Calculated properties

Compound & Space group & Case & Theory & Remark & Result \\
\hline
OH-terminated α-cristobalite SiO$_{2}$(101) with 4.9 single Si-OH groups per nm² & - & band of the O-H stretch of OH bonded to Hf (the 3rd highest in wavenumber of 3 such; one mode per cell) at the reacting site before the step Hf-O-H* + TiCl4 → Hf-O-TiCl3* + HCl (earlier: HfCl4 binds at O-H and loses Cl as HCl, then H2O replaces the grafted group's Cl with OH, releasing HCl (three times)), 1.6 nm² per periodic cell & r2SCAN+rVV10 & such values missed their lab check in r2SCAN+rVV10 & wave number (harmonic) 3807 1/cm; anharmonic frequency (Morse estimate) 3623 1/cm; harmonic wavenumber after deuteration (H → D) 2771 1/cm \\
one Se atom on isolated single-layer h-BN with a tetravacancy of one N and its three neighbours, functionalized with 6 H atoms, one on each rim atom & - & - & rev-vdW-DF2 on r2SCAN+rVV10 geometries & r2SCAN+rVV10 missed the one such barrier measured; partly strain, at r2SCAN+rVV10's lattice constant & energy of the membrane-crossing transition state relative to the separated atom and sheet 0.58 eV; transmission transition-state energy referenced to the adsorbed atom on the undefected layer 1.25 eV \\
bare rutile GeO$_{2}$(110) & - & ordered monolayer of the thiol C8H18S (R-SH → RS* + H*, R = octyl, H* on a surface anion), coverage 4.2 molecules nm⁻², 3 per surface cell & rev-vdW-DF2 & this kind of calculation missed its lab check; sensitive to the slab's thickness; not every molecule is bonded to the surface; protons moved, so the layer isn't quite the equation's product & ML thickness (top atom of uncoated substrate to top atom of film, leaving out H) 9.7 Å \\
amorphous 10:1:1 indium-gallium-zinc oxide & - & O atom (neighbours In at 2.16 Å (which has 6 O), In at 2.16 Å (6 O), In at 2.18 Å (6 O), In at 2.19 Å (5 O); 3.65 Å from the defect) at an O vacancy (charge +2; the missing O was bonded to 2 In and 1 Ga; nearest metals Ga at 2.1 Å, In at 2.4 Å, In at 2.4 Å, Zn at 2.9 Å and In at 3.5 Å) & HSE06 ΔSCF on r2SCAN geometries & not checked against measurements; a learned potential made the glass; without the cell's charged background, about 0.2 eV higher per unit of positive charge & core-electron binding energy shift ΔCEBE of O 1s from the O mean in the defect-free film -0.23 eV \\
amorphous In-Ga-O with In:Ga = 3:1 & - & O atom (bonded to 3 In; 3.92 Å from the defect) at interstitial H (charge +1; as a hydroxyl; nearest metals In at 2.5 Å, In at 2.7 Å, In at 2.9 Å, In at 3.2 Å and In at 3.3 Å) & HSE06 on r2SCAN geometries & such values missed their lab check; a learned potential made the glass & C_Q (e²qQ/h) of ¹⁷O 6.80 MHz \\
4H-SiC & No. 186 & Be–F complex (Be$_{\mathrm{Si}}$–F$_{\mathrm{i}}$), ground-state structure at each charge state q & HSE06 & not checked against measurements & (0/-1) charge transition level above the VBM at -1.5% hydrostatic volume change 1.039 eV; (0/-1) charge transition level above the VBM at +1.5% hydrostatic volume change 1.072 eV; defect level E(0/-1) − E$_{v}$, (001) biaxial strain of -2% 0.819 eV; defect level E(0/-1) − E$_{v}$, (001) biaxial strain of +2% 1.188 eV; ε(0/-1) − E$_{VBM}$ for the lowest-energy orientation under [100] uniaxial stress at -1% strain 0.967 eV \\
pristine α-Al$_{2}$O$_{3}$(0001) & - & Cl atom (bonded to Al of the surface) of reacted SiMe2Cl2 (split into C2H6ClSi (on O) and Cl (on Al)), adsorbate coverage of 0.73 per nm² & r2SCAN+rVV10 & other products may be lower & Cl–Al(surf) bond length 2.15 Å; height above the topmost non-hydrogen atom of the adsorbate-free surface 2.6 Å \\
Nb diffusion along the Σ11 (113)[1$\bar{1}$0] symmetric tilt grain boundary in fcc Rh & - & - & PBEsol & the same calculation in r2SCAN missed its lab check & energy of the segregated solute minus that at its most stable site in bulk Rh -0.06 eV \\
orthorhombic SrBi$_{2}$Ta$_{2}$O$_{9}$ & No. 36 & Ta-site Ir, optimal growth conditions for doping, Ir at -0.71 eV and Ta at -8.93 eV on a chemical-potential scale where the pure elements are 0 & r2SCAN with HSE06 band edges & not checked against measurements & charge-state +4 formation energy (E$_{F}$ at the VB maximum) -2.85 eV; charge-state +3 formation energy (E$_{F}$ at the VB maximum) -2.44 eV; charge-state +2 formation energy (E$_{F}$ at the VB maximum) -1.79 eV; charge-state +1 formation energy (E$_{F}$ at the VB maximum) -0.97 eV; charge-state 0 formation energy (E$_{F}$ at the VB maximum) 0.46 eV; charge-state -1 formation energy (E$_{F}$ at the VB maximum) 2.60 eV \\
B diffusion along the Σ13 (31-40)[0001] symmetric tilt grain boundary in hcp Ru & - & - & PBEsol & the same calculation in r2SCAN missed its lab check & activation energy Q for diffusion parallel to [0001], incl. any defect formation 1.26 eV; activation energy Q for diffusion parallel to [5$\bar{7}$20], incl. any defect formation 2.58 eV; change in diffusion activation energy from bulk to boundary (direction of lowest activation energy) -0.55 eV; Q$_{gb}$,min − Q$_{bulk}$ + E$_{seg}$ -2.51 eV \\
zb-AlN:Mg,Ge with Mg on 16.7% and Ge on 16.7% of cation sites & - & stress-free, Al$_{32}$Mg$_{8}$Ge$_{8}$N$_{48}$ SQS supercell, one configuration & r2SCAN+rVV10 & not checked against measurements & unit-cell dimension a 4.424 Å \\
reaction Al(dmap)(CH3)* → Al(dmap)* + CH3* on Al/Cu-terminated θ-CuAl2(101) & - & dmap: 1-dimethylamino-2-propoxide & harmonic transition-state theory on rev-vdW-DF2 & this method missed its lab check on barriers & log₁₀ of the forward rate constant k$_{f}$ (s⁻¹) at 200 °C 2.1; log₁₀ of the forward rate constant k$_{f}$ (s⁻¹) at 300 °C 3.9; log₁₀ of the forward rate constant k$_{f}$ (s⁻¹) at 400 °C 5.1; lg(k$_{rev}$/s⁻¹) at 300 °C, site-normalised, unit coverages 5.1 \\